{"formula": "CdI2-type ZrSe2", "xc": "r²SCAN+D4", "Wulff shape elongation": 1, "Wulff shape flatness": 4.9, "relative area of the most exposed facet family in the Wulff construction [%]": 67, "weighted surface energy of the Wulff shape [J/m²]": 0.27, "energy of formation of a 5 nm nanocrystal [eV/atom]": -1.494, "ECS sphericity": 0.63}
{"formula": "HgCd3S4", "sg": "#215", "xc": "r²SCAN+rVV10", "Wulff shape elongation": 1, "Wulff shape flatness": 1, "relative area of the most exposed facet family in the Wulff construction [%]": 70.8, "weighted surface energy of the Wulff shape [J/m²]": 0.53, "energy of formation of a 5 nm nanocrystal [eV/atom]": -0.534, "ECS sphericity": 0.94}
{"formula": "chalcopyrite CdSiSb2", "xc": "r²SCAN+rVV10", "Wulff shape elongation": 1, "Wulff shape flatness": 1.02, "relative area of the most exposed facet family in the Wulff construction [%]": 24, "weighted surface energy of the Wulff shape [J/m²]": 0.645, "energy of formation of a 5 nm nanocrystal [eV/atom]": 0.188, "ECS sphericity": 0.97}
{"formula": "half-Heusler TiFeSb", "xc": "r2SCAN", "Wulff shape elongation": 1, "Wulff shape flatness": 1, "relative area of the most exposed facet family in the Wulff construction [%]": 48.5, "weighted surface energy of the Wulff shape [J/m²]": 1.57, "energy of formation of a 5 nm nanocrystal [eV/atom]": -0.137, "ECS sphericity": 0.97}
{"formula": "Zr2NiGa3", "sg": "#8", "xc": "r2SCAN", "Wulff shape elongation": 1.01, "Wulff shape flatness": 1.091, "relative area of the most exposed facet family in the Wulff construction [%]": 25, "weighted surface energy of the Wulff shape [J/m²]": 1.68, "energy of formation of a 5 nm nanocrystal [eV/atom]": -0.433, "ECS sphericity": 0.95}
{"formula": "LiGaMo2O8", "sg": "P-1", "xc": "r2SCAN", "Wulff shape elongation": 1.408, "Wulff shape flatness": 1.3, "relative area of the most exposed facet family in the Wulff construction [%]": 25, "weighted surface energy of the Wulff shape [J/m²]": 0.37, "energy of formation of a 5 nm nanocrystal [eV/atom]": -2.113, "ECS sphericity": 0.86}
{"formula": "HoAuIn", "sg": "P-62m", "xc": "r2SCAN", "Wulff shape elongation": 1, "Wulff shape flatness": 1.146, "weighted surface energy of the Wulff shape [J/m²]": 1.17, "energy of formation of a 5 nm nanocrystal [eV/atom]": -0.659, "ECS sphericity": 0.95}